First-principles data

GGA-PBEsol gives MgCdHF3 in Cmcm ((001)-plane biaxial strain: +1.5%, cell clamped out of plane) (remark: doubtful) a hole conductivity effective mass (directional harmonic mean) of 2.517 m₀.
revPBE predicts that NaLiNb2O6 in R3 ((11-20) biaxial strain, ε = +1.6%) (remark: doubtful) has a hole conductivity effective mass (directional harmonic mean) of 2.746 m₀.
r²SCAN predicts that NaLiSO in P3m1 has a hole conductivity effective mass (directional harmonic mean) of 1.211 m₀.
LDA gives Pb3HfTi2O9 in Cmmm (remark: doubtful) a hole conductivity effective mass (directional harmonic mean) of 0.435 m₀.
LDA predicts that LuInTa2O8 in P2 ((001) biaxial strain, ε = -1.5%) has a hole conductivity effective mass (directional harmonic mean) of 1.418 m₀, a strain-induced change in total energy of 4.818 meV atom⁻¹ and a half-trace of the in-plane stress tensor (compression negative) of -4.418 GPa.
GGA-PBE predicts that Al2TaNbN4O2 in P1 (uniaxial [100] strain of -1.6%) has a hole conductivity effective mass (directional harmonic mean) of 2.305 m₀, a strain-induced change in total energy of 1.585 meV atom⁻¹ and a uniaxial stress σ (positive in tension) of -1.855 GPa.
RPBE+D3 gives ordered ZnS0.5Te0.5 in P3m1 (shear strain of +1.12% between the [1-100] and [11-20] directions) a hole conductivity effective mass (directional harmonic mean) of 0.271 m₀.
r²SCAN predicts that PbCd3S4 in R3m has a hole conductivity effective mass (directional harmonic mean) of 1.180 m₀.
PBEsol+U predicts that Sr2ScNbO6 in P4/mmm (remark: doubtful) has a hole conductivity effective mass (directional harmonic mean) of 0.749 m₀.
GGA-PBE gives Ca2NF in P-3m1 (remark: doubtful) a hole conductivity effective mass (directional harmonic mean) of 1.299 m₀.
LDA gives Sc2InN3 in Immm (-3% uniaxial strain along [010]) a hole conductivity effective mass (directional harmonic mean) of 0.490 m₀.
GGA-PBEsol predicts that KLaSn2O6 in P4/mmm (remark: doubtful) has a hole conductivity effective mass (directional harmonic mean) of 1.998 m₀.
GGA-PBEsol gives defect chalcopyrite ZnGa2S4 in I-4 (+2% biaxial strain in the (001) plane) a hole conductivity effective mass (directional harmonic mean) of 0.476 m₀, a strain-induced change in total energy of 3.056 meV atom⁻¹ and a half-trace of the in-plane stress tensor (compression negative) of 1.255 GPa.
rev-vdW-DF2 predicts that ordered MoS0.5Te1.5 in P3m1 ((0001) biaxial strain, ε = -2%) (remark: doubtful) has a hole conductivity effective mass (directional harmonic mean) of 0.698 m₀ and a strain-induced change in total energy of 11.13 meV atom⁻¹.
GGA-PBE gives BaPbTi2O6 in Amm2 ((001) biaxial strain, ε = +1.5%) a hole conductivity effective mass (directional harmonic mean) of 1.473 m₀, a strain-induced change in total energy of 5.566 meV atom⁻¹ and a half-trace of the in-plane stress tensor (compression negative) of 4.431 GPa.
GGA-PBEsol gives LaTaO4 in P-4m2 a hole conductivity effective mass (directional harmonic mean) of 4.553 m₀.
GGA-PBEsol gives SnSi5C6 in C2 (at 5 GPa) a hole conductivity effective mass (directional harmonic mean) of 0.529 m₀.
GGA-PBE predicts that Sr2HfTiO6 in Amm2 ((010) biaxial strain, ε = -2.4%) has a hole conductivity effective mass (directional harmonic mean) of 1.216 m₀.
LDA predicts that ordered Si0.5Ge2.5N4 in Pm (uniaxial [010] strain of -0.5%) (remark: doubtful) has a hole conductivity effective mass (directional harmonic mean) of 5.834 m₀.
GGA-PBE predicts that ScInAlN3 in Cm (remark: doubtful) has a hole conductivity effective mass (directional harmonic mean) of 1.285 m₀.
GGA-PBE gives LaHfTaO6 in P312 a hole conductivity effective mass (directional harmonic mean) of 2.148 m₀.
PBE+D3(BJ) predicts that PbSiCl6 in C2 (+2.4% uniaxial strain along [100]) has a hole conductivity effective mass (directional harmonic mean) of 2.268 m₀, a strain-induced change in total energy of 0.590 meV atom⁻¹ and a uniaxial stress σ (positive in tension) of 0.342 GPa.
LDA predicts that ScIn2GaN4 in Cm ((001) biaxial strain, ε = -0.5%) (remark: doubtful) has a hole conductivity effective mass (directional harmonic mean) of 1.138 m₀.
GLLB-SC predicts that SrGe6N8 in Imm2 has a hole conductivity effective mass (directional harmonic mean) of 1.503 m₀.
PBEsol+D3(BJ) predicts that CsCNS in Pnma (+2.4% shear strain between [010] and [001]) (remark: doubtful) has a hole conductivity effective mass (directional harmonic mean) of 2.761 m₀.
optB88-vdW gives CsSbP2O8 in P-3 (uniaxial [0001] strain of -0.8%) a hole conductivity effective mass (directional harmonic mean) of 2.458 m₀, a strain-induced change in total energy of 0.058 meV atom⁻¹ and a uniaxial stress σ (positive in tension) of -0.074 GPa.
GFN1-xTB (tight binding) predicts that Mo2S3Se in P3m1 (+1.2% shear strain between [11-20] and [0001]) (remark: doubtful: it relaxed to a cell whose proportions differ from the given one's by over 8%) has a hole conductivity effective mass (directional harmonic mean) of 1.214 m₀, a strain-induced change in total energy of 0.055 meV atom⁻¹ and a shear stress τ of 0.080 GPa.
GGA-PBE gives ScTaO4 in P-4m2 a hole conductivity effective mass (directional harmonic mean) of 1.324 m₀.
GGA-PBE gives a free-standing 2D crystal of SnCdSe2 (εxx = +3%, other strain components zero, x ∥ shortest lattice vector) a hole conductivity effective mass (directional harmonic mean) of 0.689 m₀, a strain-induced change in total energy of 3.362 meV atom⁻¹ and a σ2D (uniaxial, tensile positive) of 0.673 N/m.
r²SCAN+D3(BJ) gives Li4TaBiNb2O12 in R3 (remark: doubtful) a hole conductivity effective mass (directional harmonic mean) of 2.398 m₀.
r²SCAN+D4 predicts that CsCaH3 in Pm-3m has a hole conductivity effective mass (directional harmonic mean) of 0.924 m₀.
LDA gives Rb2SBr3I3 in R3m (shear strain of +1.5% between the [0001] and [1-100] directions) a hole conductivity effective mass (directional harmonic mean) of 0.721 m₀, a strain-induced change in total energy of 0.130 meV atom⁻¹ and a shear stress τ of 0.117 GPa.